Formula & Space group & Method & Result & expt. \\
\hline
orthorhombic Ac$_{2}$RuZn & Amm2 & PBEsol & atomic volume 26.7 A^3/atom & - \\
rhombohedral CsLi$_{2}$Re$_{3}$O$_{12}$ & R$\bar{3}$c & r2SCAN & crystallographic density D$_{x}$ 4.55 g/cc; energy relative to competing phases 30 meV/atom; cohesive energy 5.35 eV atom⁻¹ & - \\
trigonal Ba$_{3}$Ir$_{2}$H$_{12}$ & P$\bar{3}$m1 & at 0 K, the Pockels tensor & largest component of the clamped Pockels tensor 0.00 pm/V; maximum clamped electro-optic figure of merit n³r/ε (ε along the field) 0.00 pm/V; largest product of refractive index cubed and clamped Pockels coefficient 0.00 pm/V & - \\
monoclinic Na$_{3}$PO$_{4}$ & P2$_{1}$/m & r2SCAN & crystallographic density D$_{x}$ 2.57 g/cc; cohesive energy 4.60 eV atom⁻¹ & Na3PO4 (P-421c): cohesive energy = 3550.7 kJ/mol (298 K) \\